compound  space group  system  theory  result
Ga$_2$N$_2$Nb$_3$Ti  No. 156  -  r²SCAN  imaginary part of the interband dielectric function at 3 eV 16; imaginary part of the interband dielectric function at 5 eV 9.9
Ti2IrB2  P4/mbm  -  r²SCAN  elastic constant C$_{11}$ 577 GPa; elastic constant C$_{12}$ 101 GPa; elastic constant C$_{13}$ 149 GPa; elastic constant C$_{33}$ 411 GPa; elastic constant C$_{44}$ 197 GPa; elastic constant C$_{66}$ 206 GPa
AlAu$_4$Ba$_2$Ge$_3$  No. 115  -  r²SCAN  computed band-gap energy (incl. SOC) 0.00 eV
Ca2InGaS5  Cmc21  -  r2SCAN with spin–orbit coupling  spin-splitting energy ΔE (VB) 5 meV; spin-splitting coefficient α$_{VB}$ 0.07 eV Å; spin splitting of the conduction band 0.00 meV
C$_{26}$H$_{24}$Br$_2$CoN$_4$O$_8$  No. 2  -  r2SCAN+rVV10  mean N Bader volume 15.1 Å³; mean H Bader volume 4.7 Å³; mean Co Bader volume 9.1 Å³; mean C Bader volume 9.8 Å³; mean O Bader volume 16.6 Å³; mean Br Bader volume 38.5 Å³
P$_3$S$_2$SbY$_6$  No. 12  -  r²SCAN  elastic constant C$_{11}$ 187 GPa; elastic constant C$_{12}$ 30.8 GPa; elastic constant C$_{13}$ 35.9 GPa; elastic constant C$_{22}$ 160 GPa; elastic constant C$_{23}$ 67.6 GPa; elastic constant C$_{33}$ 153 GPa
GeRu  No. 62  -  r²SCAN  worst-axis ρ$_{0λ}$ 16.3 ×10⁻¹⁶ Ω m²
Fe$_5$Zn$_4$  No. 139  -  r²SCAN  computed bandgap 0.00 eV
Ba$_3$GaIr$_2$  No. 14  193Ir Mössbauer spectrum  r²SCAN  average isomer shift relative to Ir metal 1.84 mm/s
alpha-cerium sesquisulfide  -  -  r²SCAN  nearest-neighbour bond length d(Ce–S) 2.84 Å
Li4HfIrO6  C2  -  r²SCAN  mean Li Bader volume 3.0 Å³; mean Hf Bader volume 9.7 Å³; mean Ir Bader volume 12.2 Å³; mean O Bader volume 13.3 Å³
ordered Rb$_{1.5}$Na$_{0.5}$CoBr$_4$  No. 164  -  r2SCAN+U+rVV10  average electron effective mass 27.00 m_0
AlCuHfNi  No. 187  -  r²SCAN  imaginary part of the interband dielectric function at 0.5 eV 57; imaginary part of the interband dielectric function at 0.75 eV 51; imaginary part of the interband dielectric function at 1 eV 24; imaginary part of the interband dielectric function at 1.25 eV 13; imaginary part of the interband dielectric function at 1.5 eV 14; imaginary part of the interband dielectric function at 2 eV 16
ordered Hf$_{0.5}$Zr$_{0.5}$Co  No. 63  -  r²SCAN  mean atomic volume 16.2 Å³/atom
CaLaPd$_4$Sn$_2$  No. 187  -  r²SCAN  density of states at the Fermi level with spin-orbit coupling 0.55 per eV per atom
YNi3B2  P6/mmm  -  r²SCAN  mean Y Bader volume 13.2 Å³; mean Ni Bader volume 11.7 Å³; mean B Bader volume 9.0 Å³
LaBiO2Se  P21/m  -  r²SCAN  b-axis hole mass m$_h$,b 0.49 m_0; hole eff. mass (4° from [10$\bar{1}$]) 2.8 m_0; hole eff. mass (5° from [101]) 7.7 m_0
AlSiY  No. 109  -  r²SCAN  yttrium 4d density of states at the Fermi energy per eV per yttrium atom 0.11; aluminum 3p density of states at the Fermi energy per eV per aluminum atom 0.038; silicon 3p density of states at the Fermi energy per eV per silicon atom 0.029
AlBa$_5$O$_{11}$Pd$_2$  No. 62  -  r²SCAN  barium 5d density of states at the Fermi energy per eV per barium atom 0.052; palladium 4d density of states at the Fermi energy per eV per palladium atom 0.89; aluminum 3p density of states at the Fermi energy per eV per aluminum atom 0.003; oxygen 2p density of states at the Fermi energy per eV per oxygen atom 0.43
Au$_6$In$_2$Sn  No. 12  -  r²SCAN  spectral reflectance R(λ) at 450 nm 65 %; spectral reflectance R(λ) at 550 nm 67 %; spectral reflectance R(λ) at 633 nm 68 %; spectral reflectance R(λ) at 650 nm 68 %
Sc2Cr4Ga3C3  C2/c  -  r²SCAN  net magnetization 0.00 Bohr magnetons per atom
CeK$_3$La$_3$Se$_8$  No. 166  -  HSE06  computed bandgap 2.17 eV
MgRhTi  No. 129  -  r²SCAN  formation enthalpy -0.60 eV/atom
BaGeSi  No. 47  -  r²SCAN  reflection dip wavelength λ$_{dip}$ 740 nm; R$_{min}$ at the reflectivity dip 31 %
NiRuZnAl  Pmmm  -  r²SCAN  mean net atomic charge of Ni from Bader analysis -0.63 e; mean net atomic charge of Ru from Bader analysis -1.55 e; mean net atomic charge of Zn from Bader analysis 0.25 e; mean net atomic charge of Al from Bader analysis 1.93 e
C14H20N6NiS4  P-1  -  r2SCAN+rVV10  B/G ratio 2.98; longitudinal wave velocity 3.46 km s⁻¹; shear sound velocity 1.67 km s⁻¹; Debye sound velocity v$_D$ 1.87 km s⁻¹; Debye temp. 250 K; theoretical minimum κ$_L$ 0.76 W/(m K)
CaLa4As5  Immm  -  r2SCAN+rVV10  formation enthalpy -1.66 eV/atom
BiCl$_8$KPb$_2$  No. 10  -  r2SCAN+rVV10  mean atomic volume 31.6 Å³/atom
Al$_2$Fr$_3$H$_9$  No. 194  -  r2SCAN with spin–orbit coupling  spin-splitting energy ΔE (VB) 0.00 meV; spin-splitting coefficient α$_{VB}$ 0.00 eV Å; spin splitting of the conduction band 0.00 meV; spin-splitting parameter α of the conduction band 0.00 eV Å
Ag$_2$Ga$_4$Mg$_3$  No. 12  -  r²SCAN  absorption cross section per unit volume of a small sphere in water from 400 to 700 nm 8.9 μm²/μm³; absorption cross section per unit volume of a small sphere in water from 700 to 1350 nm 3.6 μm²/μm³
N$_3$PTh  No. 63  -  r²SCAN  mean atomic volume 13.9 Å³/atom
Gd3In5O12  Ia-3d  -  HSE06  computed E$_g$ (direct) 3.40 eV